CsYIn2I4Br2 (space group P1), +1% uniaxial strain along [001] by r2SCAN0 => computed direct band gap 3.950 eV
cubic Cs2SiCl6 (space group Fm-3m) by DFT-r2SCAN => computed direct band gap 3.865 eV
wurtzite magnesium selenide, +2% biaxial strain in the (0001) plane, other dimensions held by DFT-HSE06 => computed direct band gap 3.389 eV [experimental value: unstrained MgSe (zinc blende, F-43m): band gap = 4.05 eV (300 K)]
tetragonal K2GaH5 (space group P4/mmm) by N12 => computed direct band gap 1.758 eV
Ba3BeN2S (space group P4/mmm) by DFT-HSE06 => computed direct band gap 0.985 eV
orthorhombic Na2InGaH4 (space group Amm2) by DFT-HSE06 => computed direct band gap 1.618 eV
rhombohedral BeZn3Se3Te (space group R3m) by evGW0@r2SCAN => computed direct band gap 2.227 eV
rhombohedral NaAg2InCl6 (space group R3) by vdW-DF3-opt2 => computed direct band gap 1.764 eV
orthorhombic KAuH2 (space group Immm) by DFT-HSE06 => computed direct band gap 1.968 eV, reciprocal of the direction-averaged inverse hole effective mass 0.516 m₀
rhombohedral Sc5Y3N8 (space group R-3m) by DFT-HSE06 => computed direct band gap 1.736 eV, reciprocal of the direction-averaged inverse hole effective mass 0.374 m₀
trigonal AlB2N3 (space group P3m1), +1% biaxial strain in the (11-20) plane by DFT-HSE06 => computed direct band gap 5.661 eV
tetragonal AgCu2SbTe4 (space group I-42m) by DFT-HSE06 (remark: doubtful) => computed direct band gap 0.366 eV